Simulation summary

Formula, Symmetry, System, Method, Ionization energy [eV]
HfSSe, P21/m, "sheet, 2 layers", r2SCAN+rVV10, 6.10